DFT results

When the Al_La-Ge_La complex in hexagonal La2O3 [P-3m1] (charge 0, spin 1/2, about C1 symmetry, nucleus: La with 7 O at 2.38 to 2.80 Å, 5.42 Å from the atom with the most spin) is calculated with DD-PBE0 on HSE06 geometries (remark: this charge is never the stable one; the isotropic part lacks core polarization), the ¹³⁹La isotropic hyperfine coupling constant is 17.6 MHz and the anisotropic HF constant b of ¹³⁹La (defined by A∥ = a + 2b) is 2.46 MHz.
We ran HISS on Sb_Zn in ZnTe (net spin 0 μB at charge +1 and 1 μB at charge 0) (remark: one vibration describes it poorly; from an extrapolated curve; such barriers missed their lab check, and real ones can be far lower) and found that its classical activation energy for electron capture at charge +1, from the CC diagram is 0.05 eV.
When CH3CH2O on Cp-precovered Rh(111) (1.9 Cp/nm²) (1.57 nm² cell) is calculated with rev-vdW-DF2 (remark: this method missed its lab check on clean surfaces), the reaction energy to form it from the gases CH4, H2O and H2 is 1.36 eV.
We ran transition-state theory on rev-vdW-DF2//r2SCAN+rVV10 on the reaction O-Ge(OEt)3* + NH3 → O-Ge(NH2)(OEt)2* + EtOH (co-reactant's ligand exchange; following O-H* + Ge(OEt)4 → O-Ge(OEt)3* + EtOH; the grafted Ge is bonded to one O of the surface) on α-cristobalite SiO2(101) with 4.9 single silanols per nm² (1.63 nm² cell) (remark: r2SCAN+rVV10 missed its lab check on barriers; a higher saddle may lie on the way; the products lie above the transition state) and found that its common logarithm of the reaction rate in s⁻¹ per open site under 1 Torr of reactant gas at 100 °C is 0.0, its common logarithm of the reaction rate in s⁻¹ per open site under 1 Torr of reactant gas at 200 °C is 0.2, its common logarithm of the reaction rate in s⁻¹ per open site under 1 Torr of reactant gas at 300 °C is 0.2, its common logarithm of the reaction rate in s⁻¹ per open site under 1 Torr of reactant gas at 400 °C is 0.3, its log10 k for the surface reaction of the adsorbed reactant (k in s⁻¹, 100 °C) is 2.0 and its log10 k for the surface reaction of the adsorbed reactant (k in s⁻¹, 200 °C) is 3.9.
We ran r2SCAN+rVV10 on the etch step *TaF3 + *F → TaF4(g) (the Ta is an adatom, and takes F from the terrace) on Ta(110) with 3.3 F per nm² on its terrace (1.23 nm² cell) (remark: not checked against measurements; the initial surface has a lower form; the open-shell product is less sure) and found that its reaction energy to the separated products is 3.79 eV.
We ran ωB97M-V/SMD//B3LYP-D4 on Si-O bond scission in Si(CH3)(OH)2-OSi(OH)3 (low-k OSG cluster model) by aqueous HF in the presence of HCl (3 further explicit waters, etchant at 1 mol/L, its parts already together, an alternative to the lowest path found, associative path) (remark: this method missed its lab check) and found that its largest free energy barrier at 25 °C measured from the reactants or any preceding minimum is 53.6 kJ mol⁻¹.
When an ordered monolayer of the carboxylic acid C7HF5O2 (R-COOH → RCOO* + H*, R = pentafluorophenyl, H* on a surface anion) on adsorbate-free monoclinic HfO2(001) surface (2.53 molecules per nm², 2 per cell) is calculated with rev-vdW-DF2 (remark: this kind of calculation missed its lab check; includes a rearrangement of the surface), the ML thickness (top atom of uncoated substrate to top atom of film, leaving out H) is 6.2 Å.
We ran rev-vdW-DF2 on the band of the skeletal bend at N bonded to two C and two Cu (mixed with the antisymmetric Cu-N stretch of N bonded to two C and two Cu; the lower in wavenumber of 2 such; one mode per cell) at the reacting site after the step SiMe3(NMe2) → SiMe3* + NMe2* on clean Cu(111) (0.9 nm² cell) (remark: such values missed their lab check in r2SCAN+rVV10; the product may have lower forms) and found that its ω_harm is 360 1/cm.
When an O vacancy with added F near the interface of SiO2 on the polar faces of 4H-SiC (model 3) (0.8 Å into the amorphous SiO2 from interface 1, the Si face, (0001), of 4H-SiC against SiO2) is calculated with HISS (remark: one site in one model; its depth differs with its charge; not checked against measurements), the energy gain on capture of a free F atom (positive if bound) without change of the charge state +1 is 7.00 eV and the F binding energy E_b (vs. free atom, positive = bound, E_F at the 4H-SiC VBM) is 6.08 eV.
When the reaction CH3CH(CH3)OH* → CH3CH(CH3)O* + H* on Mo(110) precovered with 1.8 CH2CHCHCH2 per nm² (1.12 nm² cell) is calculated with harmonic transition-state theory on optB88-vdW//rev-vdW-DF2 (remark: the same calculation in rev-vdW-DF2 missed its lab check on clean surfaces' barriers; the layer has a lower arrangement that the search missed; may be too fast, as any rise to the separated fragments isn't counted), the log10 k_fwd (s⁻¹) at 200 °C is 11.7, the log10 k_fwd (s⁻¹) at 300 °C is 12.0 and the log10 k_fwd (s⁻¹) at 400 °C is 12.2.
We ran r2SCAN+rVV10 on the band of the Ir-H stretch of IrH bonded to 9 Ir and Si (one mode per cell) at the reacting site after the step SiH2Cl* → SiH2* + Cl* (earlier: SiH2Cl2 dissociates at its bond to Cl) on clean Ir(111) (1.0 nm² cell) (remark: not checked against measurements; one H had left the Si atom beforehand, which the equation doesn't show; the product may have lower forms) and found that its IR intensity per cell from the dynamic dipole normal to the surface is 1.2 km/mol.
When Ir on Ti's site in rutile TiO2 [P42/mnm] (charge +3, spin 1, about D2h symmetry, nucleus: Ti with 6 O at 1.84 to 2.10 Å, 3.08 Å from the atom with the most spin, mean of 2 alike) is calculated with HSE06 (remark: hardly checked against measurements for such a metal; the ground state is unsure), the isotropic hyperfine parameter a for ⁴⁷Ti is -4.83 MHz and the ⁴⁷Ti anisotropic hyperfine coupling b (A∥ = a + 2b) is -1.05 MHz.
We ran r2SCAN-D4/SMD//B3LYP-D4 on the aqueous cleavage of the Si-N bond of Si(NH2)F2-N(SiH3)2 (a cluster model of silicon nitride) by the HO2⁻ anion with its O-O bond intact (3 further explicit waters, etchant at 1 mol/L, an alternative to the lowest path found, associative path) (remark: this method missed its lab check; rough, as a constrained structure stands in for a saddle; ωB97M-V's Si-N barriers are far below those from measured etch rates) and found that its largest free energy barrier at 25 °C measured from the reactants or any preceding minimum is 48.5 kJ mol⁻¹.
We ran LAK on r2SCAN geometries on a Ga atom (bonded to 5 O at 1.89 to 2.19 Å) in amorphous In-Ga-Zn-O (In:Ga:Zn = 2:3:1) (defect-free, quenched sample 5) (remark: such values missed their lab check; a learned potential made the glass) and found that its ⁷¹Ga NMR quadrupolar coupling parameter C_Q is -7.6 MHz.
We ran r2SCAN+rVV10 on Ba,W co-doped antipolar orthorhombic Pbca ZrO2 with 3.12% Ba and 3.12% W on the cation sites (stress-free, one quasi-random Zr30BaWO64 cell) and found that its effective coordination number of O is 3.3 and its mean bond distance of O to its bonded neighbours is 2.139 Å.
We ran HSE06 ΔSCF on a Hf atom (bonded to 6 O at 1.96 to 2.26 Å; 3.0 Å from the defect's centre; 3.0 Å into the amorphous HfO2 from the interface) at an O vacancy with added 2 H (charge +4; 1.8 Å into the amorphous HfO2 from the interface) in a stack of a-HfO2 on a-InGaZn4O7 (remark: atoms' shifts narrowly missed their lab check; one small model of the interface; includes a wider rearrangement of the stack; the passivant doesn't stay bonded at the defect; the frozen core made Hf's shifts 21% too large in test molecules) and found that its ΔBE(Hf 4f) vs. the interior mean of defect-free amorphous HfO2 is 0.79 eV.
We ran r²SCAN on an In atom (bonded to 6 O; to 5 O without the defect; 3.69 Å from the defect) at an O vacancy with one H 3.2 Å away (charge -1; as H on metal; the missing O was bonded to 1 In, 1 Ga and 1 Zn; the metals nearest to the vacant site are In at 1.7 Å, In at 2.0 Å, In at 2.3 Å, Zn at 2.3 Å and Zn at 3.7 Å) in amorphous In-Ga-Zn oxide (In:Ga:Zn = 5:1:6) (remark: such values missed their lab check, which had only other elements; a learned potential made the glass; the structure isn't a minimum in HSE06; metals trap two of the electrons, and in HSE06 such forms are almost never as stable as charge +1) and found that its QCC C_Q for In-115 is -143 MHz and its EFG tensor asymmetry is 0.30.
When the Ca_Al-Ge_Al complex in corundum (Al2O3) (charge -1, spin 1/2, about C3 symmetry, nucleus: Ca with 6 O at 2.07 to 2.29 Å, part of the defect, 2.88 Å from the atom with the most spin) is calculated with PBEsol on HSE06 geometries (remark: this charge is never the stable one; the isotropic part lacks core polarization), the isotropic ⁴³Ca hyperfine coupling a is 0.73 MHz and the anisotropic ⁴³Ca hyperfine constant b (A∥ = a + 2b) is -0.11 MHz.
When the Σ3 (112)[1-10] symmetric tilt CSL boundary in CsCl-type IrAl with Ir substituted by Ag (substituting on the most compressed Ir site, one solute atom per 0.88 nm²) is calculated with r²SCAN (remark: not checked against measurements), the bulk-to-segregation-site energy difference for the solute, substitutional in bulk IrAl as reference (negative = exothermic segregation) is -0.10 eV.
When the P_Ge-V_Ge complex in zinc-blende SiGe [F-43m] (an ordered alloy, net spin 0 μB at charge +1 and 1 μB at charge 0, in a metastable form at charge 0) is calculated with HISS (remark: the same atoms are lower as another defect; this method missed its lab check), the trap level E_t − E_v (0/+1) is 0.22 eV and the trap depth E_c − E_t (0/+1) is 1.13 eV.
When an F atom (bonded to Si; 1.6 Å above the adsorbate-free surface's top heavy atom) of intact adsorbed SiF4 on Si(100)-2×1 surface saturated with H–Si–Si–NH2 dimers, all oriented the same way within a row (coverage 0.85 per nm²) is calculated with PBEsol ΔSCF on r2SCAN+rVV10 geometries (remark: its lab check passed, but had no case like this), the E_B(F 1s) (adsorbate-free surface E_vac = 0, calibrated to one experimental line) is 690.10 eV.
We ran r²SCAN on a Ga atom (bonded to 4 O; 3.78 Å from the defect) at an O vacancy holding one H (charge +1; as H on metal; the missing O was bonded to 3 Ga; nearest metals Ga at 1.7 Å, Ga at 1.8 Å, Ga at 2.6 Å, Ga at 3.3 Å and Ga at 3.4 Å) in amorphous Ga-Zn oxide (Ga:Zn = 5:1) (remark: not checked against measurements; a learned potential made the glass; includes a lasting rearrangement of the glass; without the cell's charged background, about 0.2 eV higher per unit of positive charge; with the core hole its sign may differ) and found that its Ga 1s binding energy shift in the initial-state approximation, relative to the Ga mean in the pristine film is 0.58 eV and its Ga 1s binding energy shift without final-state effects, relative to the same atom in the absence of the defect is 0.18 eV.
When the reaction Zr(OH)3* + F* + H2O(g) → Zr(OH)4* + HF(g) at the added Zr atom (originally bonded to 6 F) on β-phase ZrF4(100) with a single added ZrF4 unit (1.54 nm² cell) is calculated with HSE06-D3(BJ)//r2SCAN+rVV10 (remark: not checked against measurements), the reaction energy for uptake of the ligand is 0.26 eV.
We ran PBE0-D3(BJ)/SMD//B3LYP-D4 on the aqueous cleavage of the Ge-Si bond of GeH(SiH3)F-SiH3 (a cluster model of SiGe) by OH⁻ (3 further explicit waters, etchant at 1 mol/L, associative path) (remark: this method missed its lab check) and found that its ΔG_TS2 relative to the free reactants (Ge-Si breaking, T = 25 °C) is 102.2 kJ mol⁻¹, its Gibbs free energy change at 25 °C from the separated reactants to the second intermediate, with the bond broken and a new group bonded to the central atom is 81.3 kJ mol⁻¹ and its ΔG‡ for H transfer via TS3 measured from the separated reactants at 25 °C is 83.1 kJ mol⁻¹.
When an O vacancy with one H inside, in amorphous InSiO (cation ratio In:Si = 5:1) is calculated with DD-PBE0 (remark: a learned potential made the glass; not checked against measurements; some of its traps are shallow in r2SCAN, and may ionise in a larger cell; leaves out sites that trap nothing; at some sites another trap is over 1 eV lower), the standard deviation among sites of the thermodynamic charge transition level (+1/-1) is 0.34 eV and the standard deviation among sites of the charge-state transition level (+1/-1), after any energetically downhill hop in either charge state is 0.32 eV.
When an ordered monolayer of the silanetriol C2H8O3Si (O-H* + R-Si(OH)3 → O-Si(OH)2R* + H2O, R = ethyl) on 4H-polytype SiC(0001) with every topmost Si atom bearing one OH (3.49 molecules per nm², 2 per cell) is calculated with r2SCAN+rVV10 on rev-vdW-DF2 geometries (remark: this kind of calculation missed its lab check; on the hexagonally stacked one of this polytype's two terraces; such changes were mostly too negative; the silanes aren't cross-linked; the uncoated slab has two close forms, which differ in work function), the work function shift ΔΦ on coating (vacuum-level step, excluding band bending) is 0.54 eV.
We ran HSE06 on r2SCAN geometries on an In atom (neighbours O at 2.08, 2.11, 2.15, 2.17 and 2.20 Å; nearest metal Zn at 3.12 Å; 2.37 Å from the defect) at an O vacancy with one H 3.1 Å away (charge 0; as H on metal; the missing O was bonded to 1 In, 1 Ga and 2 Zn; the metals nearest to the vacant site are Zn at 1.9 Å, In at 2.2 Å, In at 2.4 Å, Ga at 2.7 Å and Ga at 3.4 Å) in amorphous In-Ga-Zn-O (In:Ga:Zn = 4:2:3) (remark: a learned potential made the glass; it may ionize in a larger cell; this form is never the stable one in HSE06) and found that its s contribution to the local spin moment in the PAW sphere is 0.006 electrons, its p-projected spin density integrated over the atomic PAW sphere is 0.001 electrons and its atomic d spin population ρ_d within the PAW radius is 0.001 electrons.
We ran HISS on the Mg_Ga-V_Ga complex in monoclinic Ga2O3 (on the Ga site with 4 O neighbours at a mean 1.84 Å and the Ga site with 6 O neighbours at a mean 2.00 Å, net spin 1 μB at charge +1 and 2 μB at charge 0, in a metastable form at charge +1 and 0) (remark: the same atoms are lower as another defect; may be a broken-symmetry spin state; one charge is never the lowest (negative U); the pair isn't bound at some charges; such values missed their lab check) and found that its energy released on relaxing charge state +1 from the equilibrium geometry of charge state 0 to its own is 1.37 eV, its Huang–Rhys factor S for relaxation in charge state +1 from the geometry of charge state 0 is 33, its effective vibrational energy ħΩ of the charge +1 state along the +1/0 configuration coordinate is 37 meV, its energy released on relaxing charge state 0 from the equilibrium geometry of charge state +1 to its own is 1.39 eV, its Huang–Rhys factor S for relaxation in charge state 0 from the geometry of charge state +1 is 31 and its effective vibrational energy ħΩ of the charge 0 state along the +1/0 configuration coordinate is 40 meV.
When Al(CH3)3(ads) → Al(CH3)2(ads) + CH3(ads) on O-covered Ru(0001), initial O coverage 9.8 atoms nm⁻² (1.02 nm² cell) is calculated with optB88-vdW//rev-vdW-DF2 (remark: the same calculation in rev-vdW-DF2 missed its lab check on clean surfaces' barriers; an adsorbed state may be short-lived; no saddle, as the path falls straight to the products; the top lies below the separated reactants or products), the barrier along the proposed path, relative to the adsorbed reactant is -0.21 eV.
When an O atom (bonded to 1 In and 2 Ga; to 2 In and 2 Ga without the defect; 2.74 Å from the defect) at interstitial H (charge -1; as H on metal; nearest metals Ga at 1.6 Å, In at 2.1 Å, In at 2.6 Å, In at 3.2 Å and In at 3.5 Å) in amorphous ternary oxide containing indium and gallium in a mole ratio of 2 to 1 is calculated with r²SCAN (remark: not checked against measurements; a learned potential made the glass; usually not the lowest form at this charge; without the cell's charged background, about 0.2 eV higher per unit of positive charge; with the core hole its sign may differ), the O 1s binding energy shift in the initial-state approximation, relative to the O mean in the pristine film is -0.49 eV and the O 1s binding energy shift without final-state effects, relative to the same atom in the absence of the defect is -0.55 eV.
We ran harmonic transition-state theory on r2SCAN+rVV10//rev-vdW-DF2 on SiH2I2* dissociation to SiHI2* + H* over Br-precovered (8.8 nm⁻²), Si-terminated C54-TiSi2(111) (1.36 nm² cell) (remark: the same calculation in rev-vdW-DF2 missed its lab check on clean surfaces' barriers; the layer has a lower arrangement that the search missed; the barrier may be too high, as the path starts above the reactants' lowest state; the surface itself rearranges; counts from the reactant's rearranged layer; the top may be too high, as its layer is in a higher form than the reactant's; the search may have missed a lower arrangement of the layer; may include a further rebuilding of the surface; the layer is metastable) and found that its log10 of the reactive sticking coefficient at 300 °C, neglecting site blocking by the layer is -19.7.
When an ordered alloy formed by replacing 1 out of every 8 N atoms with Te in AlN [P63mc] (wurtzite structure, neutral Al8N7Te cell of symmetry P3m1, in tension along [0001], other stresses relaxed) is calculated with r²SCAN (remark: the structure may change to another form before the highest stress), the σ_true (tension, ε = 9.4%) is 22.3 GPa, the σ_true (tension, ε = 10%) is 14.3 GPa, the σ_true (tension, ε = 12.5%) is 18.6 GPa, the σ_true (tension, ε = 15%) is 22.1 GPa, the σ_true (tension, ε = 17.5%) is 24.4 GPa and the σ_true (tension, ε = 19%) is 24.7 GPa.